Calculated properties

Crystal & Space group & Theory & Bulk elastic modulus [GPa] \\
\hline
Ga4Al2N5As & Cm & PET-OMAD-S (machine-learned potential) & 149 \\